Simulation summary

When the fourth transition state in the aqueous cleavage of the Si-As bond of SiH2(OH)-AsH2 (a cluster model of arsenic-doped silicon) by HF with H3O⁺ (3 further explicit waters, etchant at 1 mol/L, its parts already together, associative path; at this point: Si-As breaks) is calculated with B3LYP-D4/C-PCM, the Si–As(leaving group) distance is 2.604 Å and the imaginary frequency magnitude is 124 cm⁻¹.